DFT results

| Formula | Space group | Case | Theory | Remark | Result |
|---|---|---|---|---|---|
| PbMnBr2I2 | C2/m | - | r2SCAN+D3(BJ) | without LO-TO splitting | maximum zone-center phonon frequency (no LO-TO splitting) 162 cm⁻¹ |
| Zn2AgBO4 | I-42m, No. 121 | - | PBEsol+U | - | harmonic mean of the directional hole effective masses 1.398 m0 |
| BeSr2N2 | I4/mmm, No. 139 | - | r2SCAN+D4 | - | volume per atom 17.1 Å3/atom |
| Cs2PbF6 | P-3m1 | at 1.5 GPa | DFT (PBEsol) | - | ε(0) 7.0 |
| TiAg2 | P6/mmm | - | OFR2 | - | DOS within ~0.2 eV of E_F 0.844 states/eV per atom; average v_F 3.806 10⁵ m/s |
| ordered BiTa0.5Nb0.5O4 | P2, No. 3 | - | DFT (PBEsol) | without LO-TO splitting | maximum zone-center phonon frequency (no LO-TO splitting) 744 cm⁻¹ |
| Al5BN6 | P31m | +2% uniaxial strain along [0001] | DFT (PBEsol) | - | volume per atom 9.7 Å3/atom |
| ordered Ga0.25Al0.75N | P3m1, No. 156 | +1.5% uniaxial strain along [0001] | CHGNet 0.3.0 (machine-learned potential) | - | E_strain 1.861 meV atom⁻¹; uniaxial tensile stress (negative in compression) 3.784 GPa |
| Cd5S3Te2 | R3m | - | GAM | - | volume per atom 31.3 Å3/atom |
| cubic sodium antimonide | Fm-3m, No. 225 | +1% uniaxial strain along [001], other dimensions held | r2SCAN meta-GGA | - | E_strain 0.121 meV atom⁻¹; uniaxial tensile stress (negative in compression) 0.224 GPa |
| ZrCu4Al | F-43m | - | HSE06 hybrid DFT | - | computed band gap 0.00 eV |
| TiTa4N5 | P-6m2, No. 187 | - | DFT (PBEsol) | - | elastic tensor component C33 836.7 GPa; elastic tensor component C44 209.5 GPa; Voigt-Reuss-Hill Poisson ratio ν_VRH 0.219; v_L (polycrystal) 7.002 km s⁻¹; shear sound speed (polycrystalline) 4.199 km s⁻¹; Debye characteristic temperature from elastic data 633.1 K |
| FeYSi | P4/nmm, No. 129 | - | r2SCAN meta-GGA | without LO-TO splitting | maximum zone-center phonon frequency (no LO-TO splitting) 386 cm⁻¹ |
| ZrGe2C3 | Imm2, No. 44 | - | DFT (PBEsol) | without LO-TO splitting | maximum zone-center phonon frequency (no LO-TO splitting) 706 cm⁻¹ |
| BiRhI6 | C2 | -0.75% uniaxial strain along [100] | r2SCAN+D3(BJ) | - | volume per atom 38.7 Å3/atom |
| CuZr2Hf | P4/mmm, No. 123 | +1.6% biaxial strain in the (001) plane, other dimensions held | r2SCAN meta-GGA | without LO-TO splitting | maximum zone-center phonon frequency (no LO-TO splitting) 166 cm⁻¹ |
| AgK2F3 | Immm, No. 71 | - | HSE06 hybrid DFT | - | computed minimum vertical band gap 4.247 eV |
| AlRhW | P3112, No. 151 | - | DFT (PBEsol) | - | K_0 236 GPa |
| AlPt2La2 | Immm, No. 71 | - | HSE06 hybrid DFT | - | Debye characteristic temperature from elastic data 214.8 K |
| InGaV2As4 | Amm2 | - | MACE-MPA-0 (machine-learned potential) | - | volume per atom 24.7 Å3/atom |
| AuLa2CaSr | P4/mmm, No. 123 | - | HSE06 hybrid DFT | - | volume per atom 42.0 Å3/atom |
| ZnMg2Si | Amm2, No. 38 | - | DFT (PBEsol) | - | K_0 59 GPa |
| AgCaSeCl | R-3m, No. 166 | +3% biaxial strain in the (0001) plane | optB88-vdW | - | E_strain 6.101 meV atom⁻¹; mean in-plane stress σ_∥ (positive = tensile) 1.458 GPa |
| RuWTaTi | P4mm, No. 99 | - | DFT (PBEsol) | without LO-TO splitting | maximum zone-center phonon frequency (no LO-TO splitting) 311 cm⁻¹ |